According to r²SCAN, HgZnSe2 [I-42d] has a volume of 25.8 Å³ per atom.
According to r²SCAN, CuAl₃O₆ [Pc, #7] has a volume of 8.7 Å³ per atom.
According to r²SCAN, Pd₉Pb [Cmmm, #65] has a volume of 15.7 Å³ per atom.
According to r²SCAN, Rb3YNb2O8 [P-3m1] has a volume of 18.7 Å³ per atom.